[DFT-r2SCAN] YPaAl2C3 [Pmn21]: density = 6.74 g/cm^3, cohesive energy (E_coh) = 6.25 eV atom⁻¹, DOS at the Fermi level = 0.044 per eV per atom
[DFT-PBEsol] SrTlPb2 [P4/mmm]: density = 9.83 g/cm^3, DOS at the Fermi level = 0.58 per eV per atom
[DFT-r2SCAN] C2 Ni1 Th2 [I4/mmm]: density = 10.39 g/cm^3, formation energy ΔE_cp relative to the most competing phases = -56 meV/atom, cohesive energy (E_coh) = 6.82 eV atom⁻¹, DOS at the Fermi level = 0.26 per eV per atom
[r2SCAN+D4] BiAlWO6 [P3]: density = 7.70 g/cm^3, formation energy ΔE_cp relative to the most competing phases = 37 meV/atom
[DFT-PBEsol] RaIrSb [P213]: density = 10.14 g/cm^3, DOS at the Fermi level = 0.25 per eV per atom
[r2SCAN+rVV10] Cd1 Sb1 Tl1 [Pnma]: density = 8.46 g/cm^3, formation energy ΔE_cp relative to the most competing phases = -17 meV/atom, cohesive energy (E_coh) = 2.27 eV atom⁻¹, DOS at the Fermi level = 0.01 per eV per atom
[r2SCAN+rVV10] Ti5AlC3H [P3m1]: density = 4.38 g/cm^3, formation energy ΔE_cp relative to the most competing phases = 24 meV/atom, cohesive energy (E_coh) = 6.23 eV atom⁻¹, DOS at the Fermi level = 0.43 per eV per atom
[DFT-r2SCAN] Ge2 Mg1 Mn1 Na1 [P4/nmm]: density = 3.97 g/cm^3, cohesive energy (E_coh) = 2.87 eV atom⁻¹, DOS at the Fermi level = 0.282 per eV per atom